formula; case; method; remark; result
clean (110) facet of W; "reaction Mo(NMe2)4 → C8H23MoN4* + H* (by C-H scission; Mo(NMe2)4 = tetrakis(dimethylamido)molybdenum) at a full inhibitor layer of butanethiol (bound by BuSH → C4H9* + S* + ½ H2; 2.7 per nm²), surface cell area 1.48 nm², p = 10 Pa"; transition-state theory on r2SCAN+rVV10; "not checked against measurements; assumes that the H is carried off; with estimated vibrations"; "base-10 logarithm of the per-site net rate in s⁻¹ at 150 °C, assuming no competing reactions -10.1; base-10 logarithm of the per-site net rate in s⁻¹ at 250 °C, assuming no competing reactions -9.4; base-10 logarithm of the per-site net rate in s⁻¹ at 350 °C, assuming no competing reactions -8.8"
amorphous SiO2 with 4.1 OH per nm²; "reaction O-H* + Mo(C6H6)2 → O-Mo(C6H6)(C6H6·H)* at a full inhibitor layer of (dimethylamino)trimethylsilane (bound by SiMe3(NMe2) + H* → SiC3H9* + C2H7N; 2.8 per nm²), 1.45 nm² cell"; rev-vdW-DF2//r2SCAN+rVV10; "not checked against measurements; a spectator ligand has slipped on or left its metal; a structure isn't fully relaxed; one patch of a glass that a learned potential made; the slab has a lower form"; "apparent barrier (transition state vs. separated reactants) 2.95 eV; transition-state energy difference between the inhibited and uninhibited surfaces (inhibited − uninhibited, each at its best site) 2.94 eV; adsorbed-product state energy with respect to the isolated reactants 1.79 eV"